Calculated properties

At the DFT (r2SCAN) level, AcFe$_5$As$_3$ (P2$_1$/m, no. 11) shows a density of 7.83 g/cm³, an energy above competing phases of 119 meV/atom, a cohesive energy of 4.26 eV/atom and a states at Fermi level of 0.51 per eV per atom.

At the hybrid DFT (HSE06) level, Rb$_2$RaF$_4$ (Pbam, no. 55) shows a calculated band gap of 7.3 eV.

According to r²SCAN+U, triclinic iron orthovanadate (P$\bar{1}$, no. 2) has a shear modulus of 43 GPa and a Young's modulus of 113 GPa.

At the DFT (PBE) level, LaB$_2$O$_4$Cl (P$\bar{1}$, no. 2) shows a net magnetic moment of 0.0 μB per atom.